Q: What does r2SCAN meta-GGA give for interstitial H in amorphous In-Ga oxide (In:Ga = 3:1) (charge +1, as a hydroxyl whose O is bonded to Ga at 1.99 Å, In at 2.24 Å, In at 2.55 Å, with the next O 2.29 Å from H) (remark: a learned potential made the glass; this method's wavenumbers just missed their lab check)?
A: The O-H stretching frequency in the harmonic approximation is 3663 1/cm, the r(O–H) is 0.970 Å and the Bader charge of H is 0.60 e.